First-principles data

LAK on r²SCAN geometries gives a Zn atom (bonded to 4 O at 1.95 to 2.02 Å) in amorphous InGaZnO₄ with a low mass density of 5.53 g cm⁻³ (defect-free, quenched sample 7) (remark: such values missed their lab check; a learned potential made the glass) a ⁶⁷Zn quadrupolar coupling constant C_Q of 27.7 MHz.